Calculated properties

RPA@r2SCAN run on ordered TiRhAs0.5P0.5 (space group P-4m2) finished: alloy formation enthalpy from the F-43m parent compounds TiRhAs and TiRhP = 2.693 meV atom⁻¹